DFT results

HSE06 predicts that BaScNi2Si2 in P4mm has an incompressibility of 42 GPa.
PET-MAD-S 1.6 (machine-learned potential) gives Cd3ZnSe3Te in P3m1 an incompressibility of 47 GPa.
HSE06 gives Ti2Hg in I4/mmm an incompressibility of 115 GPa.
SevenNet-l3i5 (machine-learned potential) gives TiVW2 in P4/mmm an incompressibility of 204 GPa.
SevenNet-0 (machine-learned potential) gives InZnAsO in R-3m an incompressibility of 83 GPa.
PBEsol predicts that Rh4As4Te3S in Cm has an incompressibility of 134 GPa.
MACE-MPA-0 (machine-learned potential) predicts that Zr3HfCN3 in P4mm has an incompressibility of 259 GPa.
HSE06 predicts that Co4Mn3Fe in Im-3m has an incompressibility of 93 GPa.